Simulation summary

## Mo (Im-3m), Al_Mo–P_Mo defect pair, supercell of 108 sites, pair distance 4.47 Å, ideal sites 4.46 Å apart, 2 shared host neighbours
PBEsol on rescaled r²SCAN geometries results
remark: the same calculation in r2SCAN missed its lab check on indium's pairs in Cu and Ag; may not be converged with the k-mesh
binding energy (positive for attraction): 0.000 eV